Formula  Symmetry  Case  Method  Remark  Overall energy of reaction per atom etched [eV]
bulk SnF4 crystal  I4/mmm  etch reaction SnF4(s) + NH3(g) → SnF3(NH2)(g) + HF(g)  rev-vdW-DF2//r²SCAN+rVV10  only r2SCAN+rVV10 has a lab check's verdict  1.74
α-AlF3(01-12) at its sixfold site  -  reaction Al* + 3 F* + 3 CH3COOH(g) → Al vacancy + Al(CH3COO)3(g) + 3 HF(g) at a top Al atom (originally bonded to 6 F), 1.92 nm² cell  rev-vdW-DF2//r²SCAN+rVV10  r2SCAN+rVV10 missed its lab check on which materials etch  4.59